1. orthorhombic BiCuSe2 (space group Pnma): r2SCAN+rVV10 number of electrons in occupied 6s states per Bi atom 1.9, centroid of the occupied Bi 6s PDOS (E_VBM = 0) -11.07 eV, number of electrons in occupied 6p states per Bi atom 2.5, number of electrons in occupied 3d states per Cu atom 9.7, centroid of the occupied Cu 3d PDOS (E_VBM = 0) -2.05 eV, number of electrons in occupied 4p states per Se atom 4.6
2. triclinic C16H8Br4I3S12 (space group P-1): r2SCAN+rVV10 number of electrons in occupied 2p states per C atom 3.0, number of electrons in occupied 1s states per H atom 0.6, DOS-weighted average of E − E_F over occupied H 1s states -6.44 eV, number of electrons in occupied 3p states per S atom 3.9, DOS-weighted average of E − E_F over occupied S 3p states -5.15 eV, number of electrons in occupied 5p states per I atom 5.2
3. monoclinic RbAg3Se2 (space group C2/m): DFT-r2SCAN pressure coefficient of the band gap dE_g/dP 2.6 meV/GPa, calculated band-gap deformation potential dE_g/d ln V -0.08 eV, calculated hydrostatic deformation potential of the lowest direct gap (dE/d ln V) -0.55 eV, bulk modulus 32.0 GPa
4. tetragonal YZrSn (space group P4/nmm): DFT-r2SCAN interband part of Im ε(ω) at a photon energy of 0.5 eV 36, interband part of Im ε(ω) at a photon energy of 0.75 eV 25, interband part of Im ε(ω) at a photon energy of 1 eV 18, interband part of Im ε(ω) at a photon energy of 1.25 eV 16, interband part of Im ε(ω) at a photon energy of 1.5 eV 19, interband part of Im ε(ω) at a photon energy of 2 eV 18